Computed values

Ru5GeSi4 (space group R-3m) by r²SCAN -> E_f -0.5 eV atom⁻¹
Ta6O13 (space group C2/m, No. 12) by GGA-PBE -> E_f -2.7 eV atom⁻¹
Ag2CdGeSe4 (space group Aem2, No. 39) by AM05 (remark: doubtful: it includes the strain energy of another functional's geometry) -> E_f -0.3 eV atom⁻¹
ZrSi2GeO8 (space group P-1) by GGA-PBEsol -> E_f -2.6 eV atom⁻¹